Simulation summary

* rock-salt CaO (Fm-3m), Ag substituting for Ca, 1 in 27: BLYP net spin moment of the cell 1 μB, largest spin moment on one atom 0.295 μB
* ferric titanate (Fe2TiO5) (C2/c, no. 15), tantalum substitutional on titanium, site fraction 1/4: r2SCAN meta-GGA net spin moment of the cell 0.951 μB, largest spin moment on one atom 3.878 μB
* 8H-zinc sulfide, rhenium substitutional on zinc (site 2 of 4), site fraction 1/24: r2SCAN meta-GGA net spin moment of the cell 1 μB, largest spin moment on one atom 0.474 μB
* FeGaAl (I4mm), neutral Fe-on-Ga antisite, 27-atom cell: r2SCAN+rVV10 net spin moment of the cell 14.95 μB, largest spin moment on one atom 2.801 μB
* ScGeSb3Te7 (P3m1), neutral Ge-on-Te antisite (site 2 of 7), 36-atom cell: r2SCAN+rVV10 (remark: doubtful) net spin moment of the cell 0.444 μB, largest spin moment on one atom 0.048 μB
* BaH2O7Cl2 (C2/c, no. 15), phosphorus substitutional on oxygen (site 4 of 4), site fraction 1/14: rev-vdW-DF2 net spin moment of the cell 1 μB, largest spin moment on one atom 0.367 μB
* ordered Ge1.5Si1.5N4 (Cc, no. 9), neutral nitrogen vacancy (site 6 of 8), supercell of 28 atoms: MGGAC net spin moment of the cell 0.998 μB, largest spin moment on one atom 0.194 μB
* BeAg2SiSe4 (I-4, no. 82), bromine substitutional on selenium, site fraction 1/16: DFT (PBEsol) net spin moment of the cell 1 μB, largest spin moment on one atom 0.260 μB